Computed values

## periclase (MgO), substitutional zirconium impurity at the magnesium site, q = +2, n_def = 1 × 10²⁰ cm⁻³, no scattering by free carriers
HSE06 (partly with r2SCAN force constants) + T-matrix and Boltzmann transport results
remark: the same calculation in r2SCAN missed its lab check on dopants that give free carriers
lattice thermal conductivity at 300 K with defect scattering from the mass difference only: 45.4 W m⁻¹ K⁻¹

## 4H-SiC, substitutional platinum impurity at the silicon site, 4H polytype, hexagonal silicon site, q = -1, 3 unpaired spins, without phonon-carrier scattering, defect density 1e20 cm⁻³, orientation-averaged
PBEsol (partly with r2SCAN force constants) + T-matrix and Boltzmann transport results
remark: the same calculation in r2SCAN missed its lab check on dopants that give free carriers; the defect's scattering is probably a little low; leaves out scattering by the defect's spin or reorientation; from a small supercell, whose images affect the defect strongly
κ_lat at 300 K with the defect modeled as a pure force-constant perturbation: 261 W m⁻¹ K⁻¹

## rhombohedral GaInZnO4 [R3m, #160], substitutional arsenic impurity at the zinc site, ordered cell, q = +3, no phonon-electron scattering, n_def = 1e20 cm⁻³, isotropic average
PBEsol (partly with r2SCAN force constants) + T-matrix and Boltzmann transport results
remark: the same calculation in r2SCAN missed its lab check on dopants that give free carriers; the defect's scattering is probably a little low; the real, disordered material conducts heat much less well
lattice thermal conductivity at 300 K with a boundary scattering length of 20 nm: 4.21 W m⁻¹ K⁻¹
lattice thermal conductivity at 300 K with a boundary scattering length of 100 nm: 6.69 W m⁻¹ K⁻¹
lattice thermal conductivity at 300 K with a boundary scattering length of 1000 nm: 11.1 W m⁻¹ K⁻¹

## wurtzite AlN [P63mc], interstitial As, charge -1, no free-carrier scattering, averaged over directions
r2SCAN + T-matrix and Boltzmann transport results
remark: this method missed its lab check on dopants that give free carriers; the defect's scattering is probably a little low; rough, as it's largely extrapolated to long waves; rough, as an atom is too loosely held to be harmonic
300 K lattice thermal conductivity at a defect density of 1E21 cm-3: 15.8 W m⁻¹ K⁻¹

## beta-Si3N4, substitutional erbium impurity at the silicon site, q = -1, without phonon-carrier scattering, orientational average
PBEsol (partly with r2SCAN force constants) + T-matrix and Boltzmann transport results
remark: the same calculation in r2SCAN missed its lab check on dopants that give free carriers; the defect's scattering is probably a little low; this method makes the pure crystal's conductivity far too high
phonon thermal conductivity at 300 K and a defect density of 1 × 10¹⁷ cm⁻³: 162 W m⁻¹ K⁻¹
lattice thermal conductivity κ_L (300 K, 1e18 defects/cm³): 152 W m⁻¹ K⁻¹
phononic thermal conductivity at 300 K with 1 × 10¹⁹ defects per cubic centimetre: 108 W m⁻¹ K⁻¹
κ_latt(300 K) at a defect concentration of 1×10²⁰ cm⁻³: 41.8 W m⁻¹ K⁻¹

## α-Al2O3 [R-3c], Pt on Al's site, charge +1, no free-carrier scattering, averaged over directions
HSE06 (partly with r2SCAN force constants) + T-matrix and Boltzmann transport results
remark: the same calculation in r2SCAN missed its lab check on dopants that give free carriers; the defect's scattering is probably a little low
phonon thermal conductivity at 300 K and a defect density of 1 × 10¹⁷ cm⁻³: 37.3 W m⁻¹ K⁻¹
lattice thermal conductivity κ_L (300 K, 1e18 defects/cm³): 37.0 W m⁻¹ K⁻¹
phononic thermal conductivity at 300 K with 1 × 10¹⁹ defects per cubic centimetre: 34.7 W m⁻¹ K⁻¹
κ_latt(300 K) at a defect concentration of 1×10²⁰ cm⁻³: 24.7 W m⁻¹ K⁻¹
300 K lattice thermal conductivity at a defect density of 1E21 cm-3: 10.6 W m⁻¹ K⁻¹

## monoclinic HfO2 [P21/c, #14], substitutional arsenic impurity at the hafnium site, charge state -1, free-carrier scattering neglected, defect concentration 1 × 10²⁰ cm⁻³, directionally averaged
HSE06 (partly with r2SCAN force constants) + T-matrix and Boltzmann transport results
remark: the same calculation in r2SCAN missed its lab check on dopants that give free carriers; the defect's scattering is probably a little low; the host's anharmonic force constants fit less well than usual
lattice thermal conductivity at 300 K with a boundary scattering length of 20 nm: 4.91 W m⁻¹ K⁻¹
lattice thermal conductivity at 300 K with a boundary scattering length of 100 nm: 7.51 W m⁻¹ K⁻¹
lattice thermal conductivity at 300 K with a boundary scattering length of 1000 nm: 10.4 W m⁻¹ K⁻¹

## wurtzite GaN [P63mc], Hg on Ga's site, charge -1, no free-carrier scattering, averaged over directions
PBEsol (partly with r2SCAN force constants) + T-matrix and Boltzmann transport results
remark: the same calculation in r2SCAN missed its lab check on dopants that give free carriers; the defect's scattering is probably a little low; from a small supercell, whose images affect the defect strongly
phonon thermal conductivity at 300 K and a defect density of 1 × 10¹⁷ cm⁻³: 222 W m⁻¹ K⁻¹
lattice thermal conductivity κ_L (300 K, 1e18 defects/cm³): 210 W m⁻¹ K⁻¹
phononic thermal conductivity at 300 K with 1 × 10¹⁹ defects per cubic centimetre: 172 W m⁻¹ K⁻¹
κ_latt(300 K) at a defect concentration of 1×10²⁰ cm⁻³: 88.5 W m⁻¹ K⁻¹
300 K lattice thermal conductivity at a defect density of 1E21 cm-3: 27.2 W m⁻¹ K⁻¹

## bixbyite In2O3, iron interstitial, charge state +2, 4 unpaired electrons, free-carrier scattering neglected
HSE06 (partly with r2SCAN force constants) + T-matrix and Boltzmann transport results
remark: the same calculation in r2SCAN missed its lab check on dopants that give free carriers; the defect's scattering is probably a little low; leaves out scattering by the defect's spin or reorientation; may not be converged in the phonon mesh; rough, as an atom is too loosely held to be harmonic; rough, as it relaxed to another structure than r2SCAN's; that move may be an artifact of one k-point
phonon thermal conductivity at 300 K and a defect density of 1 × 10¹⁷ cm⁻³: 12.7 W m⁻¹ K⁻¹
lattice thermal conductivity κ_L (300 K, 1e18 defects/cm³): 12.5 W m⁻¹ K⁻¹
phononic thermal conductivity at 300 K with 1 × 10¹⁹ defects per cubic centimetre: 10.9 W m⁻¹ K⁻¹
κ_latt(300 K) at a defect concentration of 1×10²⁰ cm⁻³: 7.03 W m⁻¹ K⁻¹

## zinc-blende BP, arsenic interstitial, defect charge -1, carrier-phonon scattering not included
PBEsol (partly with r2SCAN force constants) + T-matrix and Boltzmann transport results
remark: the same calculation in r2SCAN missed its lab check on dopants that give free carriers; from a small supercell, whose images affect the defect strongly
phonon thermal conductivity at 300 K and a defect density of 1 × 10¹⁷ cm⁻³: 488 W m⁻¹ K⁻¹
lattice thermal conductivity κ_L (300 K, 1e18 defects/cm³): 440 W m⁻¹ K⁻¹
phononic thermal conductivity at 300 K with 1 × 10¹⁹ defects per cubic centimetre: 295 W m⁻¹ K⁻¹
κ_latt(300 K) at a defect concentration of 1×10²⁰ cm⁻³: 128 W m⁻¹ K⁻¹

## B3 AlSb, substitutional tellurium impurity at the antimony site, q = +1, n_def = 1 × 10²⁰ cm⁻³, no scattering by free carriers
HSE06 (partly with r2SCAN force constants) + T-matrix and Boltzmann transport results
remark: the same calculation in r2SCAN missed its lab check on dopants that give free carriers; the defect's scattering is probably a little low
lattice thermal conductivity at 300 K with a boundary scattering length of 20 nm: 5.96 W m⁻¹ K⁻¹
lattice thermal conductivity at 300 K with a boundary scattering length of 100 nm: 16.8 W m⁻¹ K⁻¹
lattice thermal conductivity at 300 K with a boundary scattering length of 1000 nm: 39.3 W m⁻¹ K⁻¹

## zinc-blende InAs [F-43m]
r2SCAN + Boltzmann transport (3- and 4-phonon scattering) results
remark: the host's gap nearly or wholly closes in this functional; only informally compared with measurements
isotopically pure lattice thermal conductivity at 300 K: 24.2 W m⁻¹ K⁻¹

## B4 ZnO, substitutional lanthanum impurity at the zinc site, charge state +1, free-carrier scattering neglected, defect concentration 1 × 10²⁰ cm⁻³, directionally averaged
PBEsol (partly with r2SCAN force constants) + T-matrix and Boltzmann transport results
remark: the same calculation in r2SCAN missed its lab check on dopants that give free carriers
lattice thermal conductivity at 300 K with defect scattering from the mass difference only: 35.6 W m⁻¹ K⁻¹

## cubic C [Fd-3m, #227], substitutional indium atom, q = -1, n_def = 1 × 10²⁰ cm⁻³, no scattering by free carriers
r2SCAN + T-matrix and Boltzmann transport results
remark: this method missed its lab check on dopants that give free carriers
lattice thermal conductivity at 300 K with a boundary scattering length of 20 nm: 61.5 W m⁻¹ K⁻¹
lattice thermal conductivity at 300 K with a boundary scattering length of 100 nm: 162 W m⁻¹ K⁻¹
lattice thermal conductivity at 300 K with a boundary scattering length of 1000 nm: 289 W m⁻¹ K⁻¹

## cubic BAs, aluminum interstitial, q = +1, n_def = 1 × 10²⁰ cm⁻³, no scattering by free carriers
r2SCAN + T-matrix and Boltzmann transport results
remark: this method missed its lab check on dopants that give free carriers; rough, as its electronic state depends on the k-points
LTC at 300 K with the defect modelled as massless and altering only the interatomic force constants: 132 W m⁻¹ K⁻¹

## rutile SnO2 [P42/mnm], Y on Sn's site, charge -1, no free-carrier scattering, averaged over directions
HSE06 (partly with r2SCAN force constants) + T-matrix and Boltzmann transport results
remark: the same calculation in r2SCAN missed its lab check on dopants that give free carriers; the defect's scattering is probably a little low
phonon thermal conductivity at 300 K and a defect density of 1 × 10¹⁷ cm⁻³: 47.7 W m⁻¹ K⁻¹
lattice thermal conductivity κ_L (300 K, 1e18 defects/cm³): 47.6 W m⁻¹ K⁻¹
phononic thermal conductivity at 300 K with 1 × 10¹⁹ defects per cubic centimetre: 46.8 W m⁻¹ K⁻¹
κ_latt(300 K) at a defect concentration of 1×10²⁰ cm⁻³: 41.1 W m⁻¹ K⁻¹
300 K lattice thermal conductivity at a defect density of 1E21 cm-3: 25.0 W m⁻¹ K⁻¹

## diamond-cubic Ge, substitutional oxygen atom, relaxed off-site O, interstitial–vacancy-like configuration, defect charge -2, excluding scattering by free electrons and holes
r2SCAN + T-matrix and Boltzmann transport results
remark: this method missed its lab check on dopants that give free carriers; rough, as its electronic state depends on the k-points; rough, as an atom is too loosely held to be harmonic; sensitive to a small gap between the defect's levels
phonon thermal conductivity at 300 K and a defect density of 1 × 10¹⁷ cm⁻³: 60.1 W m⁻¹ K⁻¹
lattice thermal conductivity κ_L (300 K, 1e18 defects/cm³): 57.8 W m⁻¹ K⁻¹
phononic thermal conductivity at 300 K with 1 × 10¹⁹ defects per cubic centimetre: 46.5 W m⁻¹ K⁻¹
κ_latt(300 K) at a defect concentration of 1×10²⁰ cm⁻³: 23.0 W m⁻¹ K⁻¹

## zinc-blende AlAs, substitutional hydrogen impurity at the arsenic site, charge state +2, off-center H, free-carrier scattering neglected, defect concentration 1×10²⁰ cm⁻³
HSE06 (partly with r2SCAN force constants) + T-matrix and Boltzmann transport results
remark: the same calculation in r2SCAN missed its lab check on dopants that give free carriers; the defect's scattering is probably a little low
lattice thermal conductivity at 300 K with a boundary scattering length of 20 nm: 5.74 W m⁻¹ K⁻¹
lattice thermal conductivity at 300 K with a boundary scattering length of 100 nm: 10.2 W m⁻¹ K⁻¹
lattice thermal conductivity at 300 K with a boundary scattering length of 1000 nm: 16.3 W m⁻¹ K⁻¹

## zinc-blende GaAs [F-43m, #216], substitutional aluminum impurity at the gallium site, uncharged
r2SCAN + T-matrix and Boltzmann transport results
remark: this method missed its lab check
phonon thermal conductivity at 300 K and a defect density of 1 × 10¹⁷ cm⁻³: 42.6 W m⁻¹ K⁻¹
lattice thermal conductivity κ_L (300 K, 1e18 defects/cm³): 42.5 W m⁻¹ K⁻¹
phononic thermal conductivity at 300 K with 1 × 10¹⁹ defects per cubic centimetre: 41.8 W m⁻¹ K⁻¹
κ_latt(300 K) at a defect concentration of 1×10²⁰ cm⁻³: 36.7 W m⁻¹ K⁻¹
300 K lattice thermal conductivity at a defect density of 1E21 cm-3: 22.7 W m⁻¹ K⁻¹

## monoclinic Ga2O3, O vacancy, threefold-coordinated O site with two tetrahedral Ga neighbors, neutral charge state, directionally averaged
HSE06 (partly with r2SCAN force constants) + T-matrix and Boltzmann transport results
remark: the same calculation in r2SCAN missed its lab check; a lower structure may have been missed; this charge state may not be the stable one
phonon thermal conductivity at 300 K and a defect density of 1 × 10¹⁷ cm⁻³: 16.2 W m⁻¹ K⁻¹
lattice thermal conductivity κ_L (300 K, 1e18 defects/cm³): 16.2 W m⁻¹ K⁻¹
phononic thermal conductivity at 300 K with 1 × 10¹⁹ defects per cubic centimetre: 16.1 W m⁻¹ K⁻¹
κ_latt(300 K) at a defect concentration of 1×10²⁰ cm⁻³: 14.8 W m⁻¹ K⁻¹
300 K lattice thermal conductivity at a defect density of 1E21 cm-3: 10.3 W m⁻¹ K⁻¹

## c-BN, substitutional carbon impurity at the boron site, q = +1, n_def = 1 × 10²⁰ cm⁻³, no scattering by free carriers
r2SCAN + T-matrix and Boltzmann transport results
remark: this method missed its lab check on dopants that give free carriers
lattice thermal conductivity at 300 K with defect scattering from the mass difference only: 811 W m⁻¹ K⁻¹

## zinc-blende InP [F-43m, #216], substitutional zirconium impurity at the indium site, defect charge +1, carrier-phonon scattering not included
r2SCAN + T-matrix and Boltzmann transport results
remark: this method missed its lab check on dopants that give free carriers; the defect's scattering is probably a little low
phonon thermal conductivity at 300 K and a defect density of 1 × 10¹⁷ cm⁻³: 64.1 W m⁻¹ K⁻¹
lattice thermal conductivity κ_L (300 K, 1e18 defects/cm³): 63.0 W m⁻¹ K⁻¹
phononic thermal conductivity at 300 K with 1 × 10¹⁹ defects per cubic centimetre: 54.6 W m⁻¹ K⁻¹
κ_latt(300 K) at a defect concentration of 1×10²⁰ cm⁻³: 30.6 W m⁻¹ K⁻¹
300 K lattice thermal conductivity at a defect density of 1E21 cm-3: 13.1 W m⁻¹ K⁻¹

## zinc-blende GeSi [F-43m], Pt on Ge's site, ordered model, neutral
r2SCAN + T-matrix and Boltzmann transport results
remark: this method missed its lab check; rough, as its electronic state depends on the k-points; the real, disordered material conducts heat much less well; rough, as an atom is too loosely held to be harmonic
phonon thermal conductivity at 300 K and a defect density of 1 × 10¹⁷ cm⁻³: 124 W m⁻¹ K⁻¹
lattice thermal conductivity κ_L (300 K, 1e18 defects/cm³): 108 W m⁻¹ K⁻¹
phononic thermal conductivity at 300 K with 1 × 10¹⁹ defects per cubic centimetre: 63.4 W m⁻¹ K⁻¹
κ_latt(300 K) at a defect concentration of 1×10²⁰ cm⁻³: 18.5 W m⁻¹ K⁻¹
300 K lattice thermal conductivity at a defect density of 1E21 cm-3: 3.18 W m⁻¹ K⁻¹

## zinc-blende GaP [F-43m], Zn on Ga's site, charge -1, no free-carrier scattering, 1e20 defects/cm³
r2SCAN + T-matrix and Boltzmann transport results
remark: this method missed its lab check on dopants that give free carriers; the defect's scattering is probably a little low
κ_lat at 300 K with the defect modeled as a pure force-constant perturbation: 89.0 W m⁻¹ K⁻¹